Calculated properties

Hf8Cu5Pb2 (P4/mmm, tetragonal) was studied in r2SCAN meta-GGA, where its mean atomic volume equals 19.6 A^3/atom.
BeB2O4 (Cc) was studied in r2SCAN meta-GGA, where its crystal density equals 3.17 g/cc, its decomposition energy ΔE_d (compound minus competing phases) equals 28 meV atom⁻¹ and its E_coh per atom equals 6.61 eV/atom.